Calculated properties

Compound	Space group	System	Functional	Result
B<sub>3</sub>In<sub>2</sub>N<sub>3</sub>P<sub>2</sub>	Cm	at 5 GPa	rVV10	mean electron effective mass 0.50 m_e
HgS<sub>6</sub>Zn<sub>5</sub>	Pm	on the lattice of HgZn5Se6	LDA	hole mass (harmonic mean over directions) 0.298 m_e